Calculated properties

tetragonal NbTaScLaO8 in I-4, tetragonal by PBEsol -> hole effective mass mh* harmonically averaged over directions 1.730 m_e
zinc blende ZnTe, (110)-oriented surface, 6.4 Å thick by PW91 (remark: doubtful: it includes the strain energy of another functional's geometry) -> γ_surf 0.27 J m-2; vs measured: surface energy 0.56 J/m² ((110) face, fracture energy, fracture experiments)
orthorhombic PbCdMgO4 in Imma, orthorhombic by r²SCAN (remark: doubtful: it includes the strain energy of another functional's geometry) -> enthalpy of formation -1.61 eV per atom
antifluorite K2PtCl6 in Fm-3m by PBEsol -> orientationally averaged electronic relative permittivity εr,∞ 3.443, directionally averaged long-wavelength refractive index 1.855, Δn (ne − no) 0.000; vs measured: refractive index 1.827 (at 577 nm, 298 K)
orthorhombic TaTiSiGe in Pmmn, orthorhombic, (100)-oriented surface, 7.2 Å thick by MACE-MPA-0 (machine-learned potential) -> γ_surf 1.86 J m-2
orthorhombic TiGeSi in Fdd2, orthorhombic, (100)-oriented surface, 4.9 Å thick by MACE-MPA-0 (machine-learned potential) -> γ_surf 1.18 J m-2
2H-silicon carbide, neutral carbon-on-silicon antisite defect (CSi), supercell size: 36 atoms, chemical potential limit: C-rich by PBEsol (remark: doubtful: it includes the strain energy of another functional's geometry) -> defect formation enthalpy ΔHf 2.98 eV
WTe2 in Pmn21, sheet, 2 layers by PBE+D3(BJ) -> average DOS within approximately ±0.2 eV of the Fermi level 0.187 states/eV per atom